Calculated properties

r²SCAN predicts that orthorhombic perovskite GdGaO<sub>3</sub> has a thermal pressure coefficient along the a axis at 300 K of 4.0 MPa/K, a temperature derivative of thermal pressure in the b direction at 300 K of 5.0 MPa/K and a ∂P<sub>c</sub>/∂T at constant strain at 300 K of 5.1 MPa/K. r²SCAN predicts that rhombohedral In<sub>6</sub>IrO<sub>12</sub> (R-3) has a thermal pressure coefficient along the a axis at 300 K of 2.8 MPa/K, a temperature derivative of thermal pressure in the b direction at 300 K of 2.8 MPa/K and a ∂P<sub>c</sub>/∂T at constant strain at 300 K of 4.0 MPa/K. r²SCAN gives hexagonal SrAl<sub>2</sub>O<sub>4</sub> (P6<sub>3</sub>) a thermal pressure coefficient along the a axis at 300 K of 1.4 MPa/K, a temperature derivative of thermal pressure in the b direction at 300 K of 1.4 MPa/K and a ∂P<sub>c</sub>/∂T at constant strain at 300 K of 1.4 MPa/K. r²SCAN predicts that tetragonal Ba<sub>4</sub>Hf<sub>3</sub>O<sub>10</sub> (I4/mmm) has a thermal pressure coefficient along the a axis at 300 K of 3.0 MPa/K, a temperature derivative of thermal pressure in the b direction at 300 K of 3.0 MPa/K and a ∂P<sub>c</sub>/∂T at constant strain at 300 K of 3.3 MPa/K. r²SCAN predicts that orthorhombic SrCaSn (Pnma) has a thermal pressure coefficient along the a axis at 300 K of 1.4 MPa/K, a temperature derivative of thermal pressure in the b direction at 300 K of 1.7 MPa/K and a ∂P<sub>c</sub>/∂T at constant strain at 300 K of 1.4 MPa/K. r²SCAN predicts that WRu3 (P-6m2) has a thermal pressure coefficient along the a axis at 300 K of 6.4 MPa/K, a temperature derivative of thermal pressure in the b direction at 300 K of 6.4 MPa/K and a ∂P<sub>c</sub>/∂T at constant strain at 300 K of 7.3 MPa/K. r²SCAN gives TiAl3 (I4/mmm) a thermal pressure coefficient along the a axis at 300 K of 3.4 MPa/K, a temperature derivative of thermal pressure in the b direction at 300 K of 3.4 MPa/K and a ∂P<sub>c</sub>/∂T at constant strain at 300 K of 3.6 MPa/K. r²SCAN gives tetragonal Mo5Si3 (I4/mcm) a thermal pressure coefficient along the a axis at 300 K of 4.7 MPa/K, a temperature derivative of thermal pressure in the b direction at 300 K of 4.7 MPa/K and a ∂P<sub>c</sub>/∂T at constant strain at 300 K of 5.4 MPa/K. r²SCAN predicts that tetragonal HfNi<sub>2</sub>Si<sub>2</sub> (I4/mmm) has a thermal pressure coefficient along the a axis at 300 K of 5.3 MPa/K, a temperature derivative of thermal pressure in the b direction at 300 K of 5.3 MPa/K and a ∂P<sub>c</sub>/∂T at constant strain at 300 K of 4.2 MPa/K. r²SCAN gives orthorhombic BiTaO<sub>4</sub> (Pnna) a thermal pressure coefficient along the a axis at 300 K of 1.3 MPa/K, a temperature derivative of thermal pressure in the b direction at 300 K of 0.92 MPa/K and a ∂P<sub>c</sub>/∂T at constant strain at 300 K of 0.96 MPa/K. r²SCAN predicts that Zr3AlN (Cmcm) has a thermal pressure coefficient along the a axis at 300 K of 2.7 MPa/K, a temperature derivative of thermal pressure in the b direction at 300 K of 3.1 MPa/K and a ∂P<sub>c</sub>/∂T at constant strain at 300 K of 2.8 MPa/K. r²SCAN gives rhombohedral La<sub>3</sub>YO<sub>6</sub> (R-3) a thermal pressure coefficient along the a axis at 300 K of 2.8 MPa/K, a temperature derivative of thermal pressure in the b direction at 300 K of 2.8 MPa/K and a ∂P<sub>c</sub>/∂T at constant strain at 300 K of 2.5 MPa/K. r²SCAN+rVV10 gives rhombohedral Bi a thermal pressure coefficient along the a axis at 300 K of 1.3 MPa/K, a temperature derivative of thermal pressure in the b direction at 300 K of 1.3 MPa/K and a ∂P<sub>c</sub>/∂T at constant strain at 300 K of 1.1 MPa/K. r²SCAN predicts that tetragonal PtS (P4<sub>2</sub>/mmc) has a thermal pressure coefficient along the a axis at 300 K of 1.6 MPa/K, a temperature derivative of thermal pressure in the b direction at 300 K of 1.6 MPa/K and a ∂P<sub>c</sub>/∂T at constant strain at 300 K of 2.7 MPa/K. r²SCAN predicts that wurtzite InN (P63mc) has a thermal pressure coefficient along the a axis at 300 K of 1.6 MPa/K, a temperature derivative of thermal pressure in the b direction at 300 K of 1.6 MPa/K and a ∂P<sub>c</sub>/∂T at constant strain at 300 K of 1.5 MPa/K. r²SCAN gives tetragonal FeSi<sub>2</sub> a thermal pressure coefficient along the a axis at 300 K of 7.7 MPa/K, a temperature derivative of thermal pressure in the b direction at 300 K of 7.7 MPa/K and a ∂P<sub>c</sub>/∂T at constant strain at 300 K of 4.9 MPa/K. r²SCAN gives wurtzite BP (P63mc) a thermal pressure coefficient along the a axis at 300 K of 1.5 MPa/K, a temperature derivative of thermal pressure in the b direction at 300 K of 1.5 MPa/K and a ∂P<sub>c</sub>/∂T at constant strain at 300 K of 1.6 MPa/K. r²SCAN predicts that orthorhombic V<sub>2</sub>B<sub>3</sub> (Cmcm) has a thermal pressure coefficient along the a axis at 300 K of 5.3 MPa/K, a temperature derivative of thermal pressure in the b direction at 300 K of 4.2 MPa/K and a ∂P<sub>c</sub>/∂T at constant strain at 300 K of 4.3 MPa/K. r²SCAN gives L10 FeNi (P4/mmm) a thermal pressure coefficient along the a axis at 300 K of 8.1 MPa/K, a temperature derivative of thermal pressure in the b direction at 300 K of 8.1 MPa/K and a ∂P<sub>c</sub>/∂T at constant strain at 300 K of 5.6 MPa/K. r²SCAN gives tetragonal YAu<sub>2</sub>Si<sub>2</sub> (I4/mmm) a thermal pressure coefficient along the a axis at 300 K of 5.4 MPa/K, a temperature derivative of thermal pressure in the b direction at 300 K of 5.4 MPa/K and a ∂P<sub>c</sub>/∂T at constant strain at 300 K of 5.2 MPa/K. r²SCAN predicts that Ta<sub>4</sub>AlC<sub>3</sub> MAX phase has a thermal pressure coefficient along the a axis at 300 K of 4.1 MPa/K, a temperature derivative of thermal pressure in the b direction at 300 K of 4.1 MPa/K and a ∂P<sub>c</sub>/∂T at constant strain at 300 K of 4.0 MPa/K. r²SCAN predicts that tetragonal GeO<sub>2</sub> has a thermal pressure coefficient along the a axis at 300 K of 3.8 MPa/K, a temperature derivative of thermal pressure in the b direction at 300 K of 3.8 MPa/K and a ∂P<sub>c</sub>/∂T at constant strain at 300 K of 3.7 MPa/K. r²SCAN predicts that orthorhombic ScPtSi (Pnma) has a thermal pressure coefficient along the a axis at 300 K of 3.8 MPa/K, a temperature derivative of thermal pressure in the b direction at 300 K of 4.4 MPa/K and a ∂P<sub>c</sub>/∂T at constant strain at 300 K of 4.3 MPa/K. r²SCAN predicts that orthorhombic CoGe<sub>2</sub> (Cmce) has a thermal pressure coefficient along the a axis at 300 K of 5.6 MPa/K, a temperature derivative of thermal pressure in the b direction at 300 K of 5.2 MPa/K and a ∂P<sub>c</sub>/∂T at constant strain at 300 K of 5.1 MPa/K.